amorphous InGaZnO₄, H atom (neighbours Ga at 1.79 Å (which has 4 O), Zn at 1.88 Å (3 O); nearest O at 2.63 and 2.64 Å) at an O vacancy holding one H (charge +1; as H on metal; the missing O was bonded to 1 In, 2 Ga and 1 Zn; nearest metals Ga at 1.9 Å, Zn at 2.1 Å, In at 2.3 Å, Ga at 2.5 Å and Ga at 2.9 Å) / DFT (r2SCAN) (remark: such values missed their lab check, which had only other elements; a learned potential made the glass) / quadrupolar coupling C_Q(²H): 0.038 MHz / electric-field-gradient (EFG) asymmetry η: 0.42